Computed values

| Formula | System | Functional | Remark | Result |
|---|---|---|---|---|
| gas-phase abstraction Rh(Me-amd)(CO)2 + Br → Rh(CH3NC(CH2)NCH3)(CO)2 + HBr | Me-amd: N,N'-dimethylacetamidinate | ωB97M-V//ωB97X-D3(BJ) | this method missed its lab check on transition metals' reaction enthalpies | enthalpy of reaction at 298 K 46.3 kJ/mol; Gibbs free energy of reaction at 100 °C and 1 bar 37.8 kJ/mol; Gibbs free energy of reaction at 200 °C and 1 bar 34.9 kJ/mol; Gibbs free energy of reaction at 300 °C and 1 bar 31.8 kJ/mol; Gibbs free energy of reaction at 400 °C and 1 bar 28.5 kJ/mol |
| ligand exchange between Hf(CH3O)4 and SiH3N(CH3)2 to give Hf(N(CH3)2)(CH3O)3 and SiH3OCH3 in the gas phase | - | PBE0-D3(BJ)//ωB97X-D3(BJ) | not checked against measurements | enthalpy of reaction at 298 K 31.7 kJ/mol |
| formation of RhH(O)(CO)3 and N2 from RhH(CO)3 and N2O by gas-phase O-atom transfer | - | PBE0-D3(BJ)//ωB97X-D3(BJ) | the same calculation in ωB97M-V missed its lab check on transition metals' reaction enthalpies; a species has a lower, rearranged form | enthalpy of reaction at 298 K 38.8 kJ/mol |
| gas-phase proton-transfer reaction Ti(NH2)2I2 + NH3 → Ti(NH2)3I + HI | - | r2SCAN-D4//ωB97X-D3(BJ) | the same calculation in ωB97M-V missed its lab check on transition metals' reaction enthalpies | enthalpy of reaction at 298 K 69.3 kJ/mol |
| reaction ScBr3(g) + Si2Cl6(g) → Sc(SiCl3)Br2(g) + SiBrCl3(g) | - | PBE0-D3(BJ)//ωB97X-D3(BJ) | not checked against measurements; an atom bridges the metal and another atom in the product | enthalpy of reaction at 298 K 66.9 kJ/mol |
| gas-phase CuI + CH3CH(CH3)OH ⟶ Cu(CH3CH(CH3)O) + HI | - | r2SCAN-D4//ωB97X-D3(BJ) | the same calculation in ωB97M-V missed its lab check on transition metals' reaction enthalpies | enthalpy of reaction at 298 K 145.0 kJ/mol |
| ligand redistribution PtHCl(CO)2(g) + SiH4(g) → PtH2(CO)2(g) + SiH3Cl(g) | - | CCSD(T)//ωB97X-D3(BJ) | not checked against measurements | enthalpy of reaction at 298 K -40.0 kJ/mol |
| gas-phase ligand exchange via proton transfer SnCl4 + HN(CH3)2 → Sn(N(CH3)2)Cl3 + HCl | - | CCSD(T)//ωB97X-D3(BJ) | - | enthalpy of reaction at 298 K 52.8 kJ/mol |
| gas-phase ligand exchange Cu(acac)2 + Al(CH3)3 → Cu(acac)(CH3) + Al(acac)(CH3)2 | acac: acetylacetonate | PW6B95-D3(BJ)//ωB97X-D3(BJ) | not checked against measurements | enthalpy of reaction at 298 K -93.6 kJ/mol |
| vapor-phase conversion of Ta(CH3)3Cl2 and NH2 into Ta(CH2)(CH3)2Cl2 and NH3 by an abstraction mechanism | - | r2SCAN-D4//ωB97X-D3(BJ) | the same calculation in ωB97M-V missed its lab check on transition metals' reaction enthalpies | enthalpy of reaction at 298 K -42.8 kJ/mol |
| gas-phase proton-transfer reaction SiH2ClOCH3 + CH3OH → SiH2(OCH3)2 + HCl | - | PW6B95-D3(BJ)//ωB97X-D3(BJ) | - | enthalpy of reaction at 298 K -5.9 kJ/mol |
| oxidative addition reaction CoCl2 + SiH2Cl2 → CoH(SiHCl2)Cl2 in the gas phase | - | ωB97M-V//ωB97X-D3(BJ) | this method missed its lab check on transition metals' reaction enthalpies; a species has a lower, rearranged form | enthalpy of reaction at 298 K 235.7 kJ/mol; Gibbs free energy of reaction at 100 °C and 1 bar 281.8 kJ/mol; Gibbs free energy of reaction at 200 °C and 1 bar 294.5 kJ/mol; Gibbs free energy of reaction at 300 °C and 1 bar 306.9 kJ/mol; Gibbs free energy of reaction at 400 °C and 1 bar 319.2 kJ/mol |
| the gas-phase reaction CH3CH2N(CH3)CH3 → N(CH3)2 + C2H5 | - | PBE0-D3(BJ) | - | reaction enthalpy at 298 K 309.1 kJ/mol; reaction entropy at 298 K and 1 bar 202 J/(mol K) |
| ligand redistribution Al(CH3)2Cl(g) + TiCl4(g) → Al(CH3)Cl2(g) + Ti(CH3)Cl3(g) | - | PW6B95-D3(BJ)//ωB97X-D3(BJ) | not checked against measurements | enthalpy of reaction at 298 K 0.3 kJ/mol |
| gas-phase proton-transfer reaction TaHF4 + H2 → TaH2F3 + HF | - | ωB97M-V//ωB97X-D3(BJ) | this method missed its lab check on transition metals' reaction enthalpies | enthalpy of reaction at 298 K 174.6 kJ/mol; Gibbs free energy of reaction at 100 °C and 1 bar 166.1 kJ/mol; Gibbs free energy of reaction at 200 °C and 1 bar 164.1 kJ/mol; Gibbs free energy of reaction at 300 °C and 1 bar 162.3 kJ/mol; Gibbs free energy of reaction at 400 °C and 1 bar 160.6 kJ/mol |
| abstraction Ga(C2H5)3(g) + Br(g) → Ga(CH3CH)(C2H5)2(g) + HBr(g) | - | PW6B95-D3(BJ)//ωB97X-D3(BJ) | - | enthalpy of reaction at 298 K 25.2 kJ/mol |